{"compound": "dissociative electron ionisation of isolated Hf(NH₂)₃ (products: Hf(NH₂)₂, NH₂⁺, 2 e⁻)", "method": "ωB97M-V//ωB97X-D3(BJ)", "remark": "not checked against measurements; the spin-orbit correction may lower a closed shell slightly too much", "thermodynamic threshold energy at 0 K [eV]": 15.36}
{"compound": "the gas-phase dissociative electron attachment e⁻ + TaMeCl3 → TaMeCl2⁻ + Cl", "method": "CCSD(T)//ωB97X-D3(BJ)", "remark": "not checked against measurements; a ground state's spin is unsure", "thermodynamic threshold energy at 0 K [eV]": 3.37}
{"compound": "the gas-phase dissociative electron attachment e⁻ + BH(NH2) → BH + NH2⁻", "method": "B2GP-PLYP-D3(BJ)//ωB97X-D3(BJ)", "remark": "not checked against measurements", "thermodynamic threshold energy at 0 K [eV]": 4.48}
{"compound": "ion-pair production in the gas phase (e + Pt(CO)₂(PH₃) → CO⁺ + Pt(CO)(PH₃)⁻ + e)", "method": "CCSD(T)//ωB97X-D3(BJ)", "remark": "not checked against measurements", "thermodynamic threshold energy at 0 K [eV]": 14.73}
{"compound": "gas-phase dissociative ionization e⁻ + TiCp → Ti + Cp⁺ + 2 e⁻", "method": "CCSD(T)//ωB97X-D3(BJ)", "remark": "not checked against measurements; a ground state's spin is unsure", "thermodynamic threshold energy at 0 K [eV]": 11.99}
{"compound": "the gas-phase dissociative ionization e⁻ + MgHCl → MgH + Cl⁺ + 2 e⁻", "method": "B2GP-PLYP-D3(BJ)//ωB97X-D3(BJ)", "remark": "not checked against measurements", "thermodynamic threshold energy at 0 K [eV]": 17.71}
{"compound": "gas-phase dissociative ionization e⁻ + Cu(acac)(N2) → Cu(acac)⁺ + N2 + 2 e⁻", "system": "acac: acetylacetonato", "method": "PBE0-D3(BJ)//ωB97X-D3(BJ)", "remark": "not checked against measurements; the double hybrid and the other functionals disagree", "thermodynamic threshold energy at 0 K [eV]": 8.31}
{"compound": "gas-phase dissociative ionization e⁻ + ZrF2(NMe2)2 → ZrF(NMe2)2 + F⁺ + 2 e⁻", "method": "r2SCAN-D4//ωB97X-D3(BJ)", "remark": "not checked against measurements", "thermodynamic threshold energy at 0 K [eV]": 24.17}
{"compound": "ionizing collision of an electron with a free IrF₂Cl molecule producing IrF₂ + Cl⁺ + 2e", "method": "ωB97M-V//ωB97X-D3(BJ)", "remark": "not checked against measurements", "thermodynamic threshold energy at 0 K [eV]": 15.38}
{"compound": "the gas-phase dissociative electron attachment e⁻ + TeH(vinyl) → Te(vinyl)⁻ + H", "method": "ωB97M-V//ωB97X-D3(BJ)", "remark": "not checked against measurements", "thermodynamic threshold energy at 0 K [eV]": 0.74}
{"compound": "gas-phase electron-impact dissociative ionization e + TeOF → TeO⁺ + F + 2e", "method": "ωB97M-V//ωB97X-D3(BJ)", "remark": "not checked against measurements", "thermodynamic threshold energy at 0 K [eV]": 13.02}
{"compound": "the gas-phase dissociative electron attachment e⁻ + CuCl(SMe2) → Cu(SMe2) + Cl⁻", "method": "ωB97M-V//ωB97X-D3(BJ)", "remark": "not checked against measurements", "thermodynamic threshold energy at 0 K [eV]": 1.41}
{"compound": "gas-phase dissociative electron attachment e⁻ + RhCp(CO)(NCMe) → RhCp(NCMe)⁻ + CO", "system": "NCMe: acetonitrile", "method": "r2SCAN-D4//ωB97X-D3(BJ)", "remark": "not checked against measurements", "thermodynamic threshold energy at 0 K [eV]": 1.74}
{"compound": "ion-pair production in the gas phase (e + MoCl₃Br → MoCl₃⁺ + Br⁻ + e)", "method": "CCSD(T)//ωB97X-D3(BJ)", "remark": "not checked against measurements; some of this molecule's thresholds have a large triples correction", "thermodynamic threshold energy at 0 K [eV]": 8.46}
{"compound": "gas-phase ion-pair dissociation e⁻ + CH₃CHF₂ → CHF₂CH₂⁺ (rearranged) + H⁻ + e⁻", "system": "parent molecule: 1,1-difluoroethane", "method": "CCSD(T)//ωB97X-D3(BJ)", "remark": "not checked against measurements", "thermodynamic threshold energy at 0 K [eV]": 11.34}
{"compound": "dissociative electron capture by gaseous WClBr₄ to give WBr₄⁻ and atomic chlorine", "method": "r2SCAN-D4//ωB97X-D3(BJ)", "remark": "not checked against measurements", "thermodynamic threshold energy at 0 K [eV]": 0.72}
{"compound": "the gas-phase dissociative ionization e⁻ + CH2FCH=CH2 → CH2FCHCH⁺ (rearranged) + H + 2 e⁻", "system": "parent molecule: 3-fluoropropene", "method": "ωB97M-V//ωB97X-D3(BJ)", "thermodynamic threshold energy at 0 K [eV]": 12.56}
{"compound": "the gas-phase dissociative ionization e⁻ + IrOCl4 → IrCl4 + O⁺ + 2 e⁻", "method": "B2GP-PLYP-D3(BJ)//ωB97X-D3(BJ)", "remark": "not checked against measurements", "thermodynamic threshold energy at 0 K [eV]": 16.92}
{"compound": "ion-pair production in the gas phase (e + Ir(PF₃)₄ → Ir(PF₃)₃⁺ + PF₃⁻ + e)", "method": "r2SCAN-D4//ωB97X-D3(BJ)", "remark": "not checked against measurements", "thermodynamic threshold energy at 0 K [eV]": 9.57}
{"compound": "gas-phase DEA channel SiH₂(NSi₂H₆) + e⁻ → SiH₂ + NSi₂H₆⁻", "method": "ωB97M-V//ωB97X-D3(BJ)", "remark": "not checked against measurements", "thermodynamic threshold energy at 0 K [eV]": 0.62}
{"compound": "gas-phase dissociative electron attachment e⁻ + V(NMe2)4 → V(NMe2)3 + NMe2⁻", "method": "PBE0-D3(BJ)//ωB97X-D3(BJ)", "remark": "not checked against measurements", "thermodynamic threshold energy at 0 K [eV]": 2.49}
{"compound": "the gas-phase dissociative electron attachment e⁻ + SiHClBrI → SiHClI⁻ + Br", "method": "ωB97M-V//ωB97X-D3(BJ)", "remark": "not checked against measurements", "thermodynamic threshold energy at 0 K [eV]": 1.16}
{"compound": "gas-phase dissociative electron attachment e⁻ + Ru(allyl)2(CO)2 → Ru(allyl)(CO)2⁻ + allyl", "method": "B2GP-PLYP-D3(BJ)//ωB97X-D3(BJ)", "remark": "not checked against measurements", "thermodynamic threshold energy at 0 K [eV]": 0.50}
{"compound": "the gas-phase dissociative electron attachment e⁻ + Zn(OH)(hfac) → Zn(OH)⁻ + hfac", "system": "hfac: hexafluoroacetylacetonato", "method": "B2GP-PLYP-D3(BJ)//ωB97X-D3(BJ)", "remark": "not checked against measurements", "thermodynamic threshold energy at 0 K [eV]": 2.94}